Simulation summary

Crystal; Symmetry; System; Functional; Remark; Result
PtNi5Ge2Si4; Pm, #6; (010)-plane biaxial strain: +3%; DFT-PBEsol; doubtful; E_strain 9.915 meV per atom
Li2ZnSnS4; I-42m; +0.75% uniaxial strain along [100]; PET-OMAD-S (machine-learned potential); -; "E_strain 0.117 meV per atom; uniaxial tensile stress (negative in compression) 0.245 GPa"
4H-SiC; -; uniaxial ε_[0001] = -2.4%, ε_⊥ = 0; Tersoff (force field); -; "E_strain 10.45 meV per atom; uniaxial tensile stress (negative in compression) -13.68 GPa"
NiAs-type MoN; -; -4.5% strain applied along the [0001] axis; PET-OMAD-S (machine-learned potential); -; "E_strain 35.98 meV per atom; uniaxial tensile stress (negative in compression) -26.57 GPa"
LaBiAl2O6; I-42m; +1.5% biaxial strain in the (001) plane; DFT-PBE; -; "E_strain 4.068 meV per atom; mean in-plane stress (negative in compression) 4.064 GPa"
TaMo3S7Te; Cm; -1.5% biaxial strain in the (100) plane, other dimensions held; PBE+D3(BJ); -; "E_strain 6.982 meV per atom; mean in-plane stress (negative in compression) -3.913 GPa"
ordered Ba0.5Sr0.5WO4; I-4, #82; (001)-plane biaxial strain: +2.25%, cell clamped out of plane; DFT-PBEsol; -; "E_strain 6.302 meV per atom; mean in-plane stress (negative in compression) 3.276 GPa"
InAl2Sb3; P3m1; +0.5% uniaxial strain along [0001]; PBE+D3; -; "E_strain 0.210 meV per atom; uniaxial tensile stress (negative in compression) 0.424 GPa"
HfZrO4; Cmmm; +1% uniaxial strain along [001]; LAK; -; "E_strain 1.380 meV per atom; uniaxial tensile stress (negative in compression) 3.726 GPa"
stannite Cu2HgSiTe4; I-42m; +1.5% uniaxial strain along [110]; DFT-PBE; -; E_strain 0.954 meV per atom
WMoN2; P3m1; +1.5% biaxial strain in the (0001) plane; PET-MAD-S 1.6 (machine-learned potential); -; "E_strain 7.691 meV per atom; mean in-plane stress (negative in compression) 7.873 GPa"
westerveldite (FeAs); -; (010)-plane biaxial strain: +2.4%, cell clamped out of plane; MACE-MPA-0 (machine-learned potential); -; "E_strain 10.97 meV per atom; mean in-plane stress (negative in compression) 5.234 GPa"
ordered Nb0.5Ta0.5Al3; C2/m, #12; (001)-plane biaxial strain: -1%; PET-OMat-S (machine-learned potential); -; "E_strain 2.536 meV per atom; mean in-plane stress (negative in compression) -2.626 GPa"
MnFePtNi9; Amm2, #38; (001)-plane biaxial strain: +2.4%; SevenNet-0 (machine-learned potential); -; "E_strain 11.87 meV per atom; mean in-plane stress (negative in compression) 6.869 GPa"
Ba2TiSnO6; P4/mmm, #123; (001)-plane biaxial strain: +3%; DFT-PBE; doubtful; E_strain 19.76 meV per atom
In2NP; P3m1, #156; [1-100], [0001] shear strain component = +4.5%; DFT-PBE; -; "E_strain 3.587 meV per atom; shear stress τ 1.202 GPa"
BiCuSeO; P4/nmm, #129; (110)-plane biaxial strain: -3%, cell clamped out of plane; PET-OMat-S (machine-learned potential); -; "E_strain 18.02 meV per atom; mean in-plane stress (negative in compression) -5.921 GPa"
ordered Sc0.8In0.2N; Immm, #71; (010)-plane biaxial strain: +0.8%; PET-MAD-S 1.6 (machine-learned potential); -; "E_strain 1.836 meV per atom; mean in-plane stress (negative in compression) 3.101 GPa"
Ag3Cu2In; P-6m2, #187; (0001)-plane biaxial strain: +3%; PET-OMat-S (machine-learned potential); -; "E_strain 9.086 meV per atom; mean in-plane stress (negative in compression) 2.231 GPa"
HfSeTe; -; 2D sheet, strained +2% along both in-plane axes; DFT-PBE; -; "E_strain 5.805 meV per atom; avg. in-plane σ_2D (tension > 0) 1.195 N/m"
WMoSe2Te2; P-6m2; +1% uniaxial strain along [11-20]; rev-vdW-DF2; -; "E_strain 0.991 meV per atom; uniaxial tensile stress (negative in compression) 1.416 GPa"
PtPdGeSi; Pmc21, #26; uniaxial ε_[001] = +1.6%, ε_⊥ = 0; MACE-MPA-0 (machine-learned potential); -; "E_strain 2.690 meV per atom; uniaxial tensile stress (negative in compression) 3.322 GPa"
Fe6Co; C2/m, #12; (001)-plane biaxial strain: +1.6%, cell clamped out of plane; PET-OMat-S (machine-learned potential); -; "E_strain 6.508 meV per atom; mean in-plane stress (negative in compression) 5.629 GPa"
AgCuS; Cmcm, #63; (010)-plane biaxial strain: -3.6%; PET-OMAD-S+D3(BJ) (machine-learned potential); doubtful: it relaxed to a cell whose proportions differ from the given one's by over 8%; "E_strain 13.65 meV per atom; mean in-plane stress (negative in compression) -3.671 GPa"
4H diamond (C); -; +0.8% strain applied along the [0001] axis; SCC-DFTB (tight binding); -; "E_strain 1.567 meV per atom; uniaxial tensile stress (negative in compression) 11.02 GPa"
akimotoite (MgSiO3); -; (0001)-plane biaxial strain: -1.5%; DFT-PBE; -; "E_strain 6.901 meV per atom; mean in-plane stress (negative in compression) -8.339 GPa"
ordered InTe0.5Se0.25S0.25; P3m1, #156; (0001)-plane biaxial strain: +4.5%; PBE+D3(BJ); -; "E_strain 22.81 meV per atom; mean in-plane stress (negative in compression) 2.415 GPa"
fluorite-type CoSi2; Fm-3m; +2.25% shear strain between [110] and [001]; GFN1-xTB (tight binding); -; "E_strain 1.279 meV per atom; shear stress τ 1.254 GPa"
marcasite-type FeP2; Pnnm, #58; (001)-plane biaxial strain: +4.5%, cell clamped out of plane; DFT (LDA); -; "E_strain 80.58 meV per atom; mean in-plane stress (negative in compression) 21.31 GPa"
ordered Hf0.4Ti0.6N; R-3m, #166; -1% strain applied along the [0001] axis; MACE-MPA-0 (machine-learned potential); -; "E_strain 1.115 meV per atom; uniaxial tensile stress (negative in compression) -3.416 GPa"
In2Ga3AlN6; Cm; +0.75% biaxial strain in the (100) plane; GFN1-xTB (tight binding); -; "E_strain 0.854 meV per atom; mean in-plane stress (negative in compression) 1.277 GPa"
HfSTe; -; 2D sheet, strained -1.2% along both in-plane axes; DFT (r2SCAN); -; "E_strain 3.781 meV per atom; avg. in-plane σ_2D (tension > 0) -1.005 N/m"